DFT results

With r2SCAN+rVV10, we obtain for C12H12FeO6 in P21/c an E_hull of 169 meV per atom, a cohesive energy (E_coh) of 5.07 eV per atom and a density ρ of 1.78 g/cc.